Calculated properties

HfN5NbZr3 (Imm2, orthorhombic), (010) face, 4.5 Å film | DFT (PBEsol) | near-Fermi-level density of states (DOS, window half-width ≈ 0.2 eV) 0.526 states/eV per atom
InScTe2 (R-3m, rhombohedral) | r2SCAN meta-GGA | near-Fermi-level density of states (DOS, window half-width ≈ 0.2 eV) 0.211 states/eV per atom | ⟨vF⟩ 2.449 10⁵ m/s | Voigt–Reuss–Hill shear modulus 22.87 GPa | VRH-averaged elastic modulus E 56.08 GPa | elastic tensor component C11 66.13 GPa | elastic tensor component C12 17.64 GPa
BCCuY (P4/nmm, tetragonal), (100) face, 3.5 Å film | HISS (remark: doubtful) | near-Fermi-level density of states (DOS, window half-width ≈ 0.2 eV) 0.267 states/eV per atom
Al4CoCuRu2, (110) film, about 8 Å thick | optPBE-vdW | near-Fermi-level density of states (DOS, window half-width ≈ 0.2 eV) 0.617 states/eV per atom | max. atomic spin moment ms 0.001 μ_B
UHg2 (P6/mmm), (10-10) surface, 17.6 Å film | DFT (PBEsol) | near-Fermi-level density of states (DOS, window half-width ≈ 0.2 eV) 1.762 states/eV per atom | near-EF spin polarization 58.81 % | max. atomic spin moment ms 2.704 μ_B
L12 Rh3Sc, (111) face, 6.7 Å film | rVV10 | near-Fermi-level density of states (DOS, window half-width ≈ 0.2 eV) 1.270 states/eV per atom
CoPdNi (C2/m) | LDA+SOC | near-Fermi-level density of states (DOS, window half-width ≈ 0.2 eV) 1.041 states/eV per atom | max. atomic spin moment ms 1.787 μ_B | maximum on-site orbital magnetic moment (absolute value) 0.071 μ_B
Al5CuMn4 (P4/mmm, tetragonal), (110) face, 7.8 Å film | r2SCAN meta-GGA | near-Fermi-level density of states (DOS, window half-width ≈ 0.2 eV) 0.470 states/eV per atom | near-EF spin polarization -44.33 % | max. atomic spin moment ms 3.842 μ_B
Fe2Co2Ni (R3m), (11-20) surface, 7.4 Å film | HSE12s | near-Fermi-level density of states (DOS, window half-width ≈ 0.2 eV) 0.171 states/eV per atom | near-EF spin polarization 14.31 % | max. atomic spin moment ms 3.488 μ_B
CoInTi2 (C2/m, monoclinic), (100) face, 12.3 Å film | WC | near-Fermi-level density of states (DOS, window half-width ≈ 0.2 eV) 0.865 states/eV per atom
Ge2Ta2Ti (P4/mbm, tetragonal), (100) face, 6.7 Å film | HSE06 hybrid DFT | near-Fermi-level density of states (DOS, window half-width ≈ 0.2 eV) 0.671 states/eV per atom
Ag4Au3In2 (C2/m, monoclinic), (001) face, 8.2 Å film | HSE06 hybrid DFT (remark: doubtful) | near-Fermi-level density of states (DOS, window half-width ≈ 0.2 eV) 0.283 states/eV per atom
ScMo2Al4 (I4/mmm) | DFT (PBEsol) | near-Fermi-level density of states (DOS, window half-width ≈ 0.2 eV) 0.501 states/eV per atom | Voigt–Reuss–Hill shear modulus 90.98 GPa | VRH-averaged elastic modulus E 225.4 GPa | elastic tensor component C11 247.4 GPa | elastic tensor component C12 107.8 GPa | elastic tensor component C13 68.04 GPa
ordered Mg0.5Zn0.5Hf0.5Zr0.5 (P4mm, tetragonal) | DFT (PBEsol) | near-Fermi-level density of states (DOS, window half-width ≈ 0.2 eV) 0.719 states/eV per atom | ⟨vF⟩ 3.554 10⁵ m/s | Voigt–Reuss–Hill shear modulus 43.31 GPa | VRH-averaged elastic modulus E 110.4 GPa | elastic tensor component C11 139.1 GPa | elastic tensor component C12 35.97 GPa
Ru2WZn (P4/mmm, tetragonal), (110) face, 6.5 Å film | optB88-vdW | near-Fermi-level density of states (DOS, window half-width ≈ 0.2 eV) 0.956 states/eV per atom
Mg6In2N (Fm-3m), (111) surface, 15.3 Å film | r2SCAN meta-GGA | near-Fermi-level density of states (DOS, window half-width ≈ 0.2 eV) 0.415 states/eV per atom